oxidation of the Si-C bond of Si(OSiH3)(OH)2-CH3, a molecular model of low-k SiOCH, by H2O2 with added F⁻ ion in aqueous solution, 3 further explicit waters, etchant at 1 mol/L, its parts already together, multistep oxidation; r²SCAN-D4/SMD//B3LYP-D4 (remark: this method missed its lab check; the change with temperature is unreliable); log10 of the Eyring rate per bond in s⁻¹ (80 °C, 1 mol/L of preassociated etchant) -4.2
CH4 on Cl- and NH-terminated β-Si3N4(0001) (6.0 and 6.0 per nm², respectively), coverage 0.67 per nm², intact; r²SCAN+rVV10; net Bader charge on the adsorbate 0.00 e; vacuum level shift on adsorption -0.02 eV
β-gallium oxide (space group C2/m), O vacancy defect complexed with N substituting for O (VO–NO), on the O site with 4 Ga neighbours at a mean 2.01 Å and the O site with 3 Ga neighbours at a mean 1.87 Å, net spin 1 μB at charge +2 and 0 μB at charge +1, in a metastable form at charge +1; r²SCAN + one-dimensional multiphonon theory with HSE06 coupling (remark: the host also self-traps holes; the repulsion is overstated; such values missed their lab check badly, and real capture can be far faster); direct multiphonon capture cross-section at 300 K (hole capture at charge +1) 6.1e-21 cm²
interstitial hydrogen in amorphous indium magnesium oxide (In:Mg = 5:1), charge +1, as a hydroxyl whose O is bonded to In at 2.14 Å, In at 2.20 Å, with the next O 1.63 Å from H; r2SCAN meta-GGA (remark: a learned potential made the glass; this method's wavenumbers just missed their lab check); harmonic O-H stretch wavenumber 3005 cm-1; O-H bond length 1.000 Å; Bader charge of H 0.61 e
non-crystalline Ta2O5 carrying 4.7 OH per nm² of surface, O atom (in C6H15O3Ti; bonded to C and Ti; one of 2 alike) of the adsorbed product of the step O-Ti(OiPr)3* + H2O → O-Ti(OH)(OiPr)2* + iPrOH (earlier: Ti(OiPr)4 binds at O-H and loses OiPr as iPrOH), coverage 0.79 per nm²; r²SCAN ΔSCF on r²SCAN+rVV10 geometries (remark: its lab check passed, but had no case like this; one small patch, and a learned potential made the glass; the surface is metastable, as it has a lower form; the product may have lower forms); core-level O 1s binding energy (from the vacuum level of the adsorbate-free surface, calibrated to one measured line) 535.54 eV; core-level O 1s binding-energy shift (relative to the substrate's own line) 0.31 eV; initial-state part of the O 1s shift (relative to the substrate's own line) -0.18 eV; final-state (screening) part of the O 1s shift (relative to the substrate's own line) 0.49 eV
gas-phase dissociative electron attachment e⁻ + HfCl4(NCMe) → HfCl3(NCMe)⁻ + Cl, NCMe: acetonitrile; PBE0-D3(BJ)//ωB97X-D3(BJ) (remark: not checked against measurements); thermochemical threshold energy at 0 K 1.82 eV
4-layer GaSe slab in the AbbA/CaaC/AccA/CaaC stacking order, sites lettered from the bottom, anions in capitals; rev-vdW-DF2 (remark: not checked against measurements); valence band maximum relative to the vacuum above -5.438 eV; conduction band minimum relative to the vacuum above -4.395 eV
gas-phase abstraction Al(N(CH3)2)3 + Cl → Al(CH3NCH2)(N(CH3)2)2 + HCl; PW6B95-D3(BJ)//ωB97X-D3(BJ); reaction enthalpy at 298 K -57.2 kJ/mol
the gas-phase abstraction Ir(cod)Cp + CH3 → Ir(cyclo[CH2CH2CHCHCH2CHCHCH])Cp + CH4, cod: 1,5-cyclooctadiene; r²SCAN-D4//ωB97X-D3(BJ) (remark: the same calculation in ωB97M-V missed its lab check on activation energies); activation enthalpy at 298 K (from separated reactants, doublet path) 17.9 kJ/mol
monoclinic HfO2 with a fluorinated (001) face carrying bridging fluorine at an areal density of 7.6 nm⁻², C atom (bonded to H and 3 F) of intact adsorbed CHF3, coverage 0.95 per nm²; HSE06 ΔSCF on r²SCAN+rVV10 geometries (remark: not checked against measurements; one of several forms of this termination; the surface is metastable, as it has a lower form; less sure, as electrons probably drifted into a level that the hole pulls down); core-level C 1s binding-energy shift (relative to C bonded to H and 3 F in gaseous CHF3) -0.77 eV
amorphous In-Ga mixed oxide with a molar In-to-Ga ratio of 1:1, O atom (bonded to 2 In and 1 Ga; 3.82 Å from the defect) at interstitial H (charge +1; as a hydroxyl; nearest metals Ga at 2.4 Å, In at 2.6 Å, In at 2.6 Å, In at 2.7 Å and In at 2.9 Å); LAK on r²SCAN geometries (remark: such values missed their lab check; a learned potential made the glass); quadrupole coupling C_Q of ¹⁷O 3.47 MHz
H2O* dissociation into OH* + H* on the Rh(111) surface at an acac coverage of 1.9 nm⁻², 1.57 nm² cell, acac: acetylacetonate; RPBE//rev-vdW-DF2 (remark: the clean surface's cell may differ in width); energy of the transition state less that on the clean surface, both relative to the gas -0.03 eV
rock salt AlN with Ga on 8.33% of the cation sites and Lu on 8.33% of the cation sites, stress-free, one quasi-random Al40Ga4Lu4N48 cell; r²SCAN+rVV10; effective coordination number of Al 5.9; mean bond length of Al 2.041 Å; effective coordination number of Lu 6.0; mean bond length of Lu 2.198 Å; effective coordination number of Ga 5.8; mean bond length of Ga 2.080 Å
Mo (molybdenum) (space group Im-3m), complex of an interstitial N atom and a substitutional P_Mo defect, 108-site supercell, 3.52 Å apart, sharing 2 host neighbours, N beside 6 Mo; r2SCAN meta-GGA; displacement of P off the lattice site 0.10 Å
single interstitial P atom in a-TiSi, relaxed from the largest voids, mean over sites; PBEsol on r²SCAN geometries (remark: the same calculation in r2SCAN missed its lab check; a learned potential made the glass; other atoms move most in some hops; single hops understate the barrier to diffusion); barrier of the easiest single hop 0.83 eV; solution energy at the easiest hop's saddle (against bulk P) 0.29 eV
the reaction CH3N(CH2)CH3* → CH3N(CH)CH3* + H* on Al/Cu-terminated θ-CuAl2(101); r²SCAN+rVV10//rev-vdW-DF2 (remark: not checked against measurements); reaction energy (each species adsorbed separately) 0.44 eV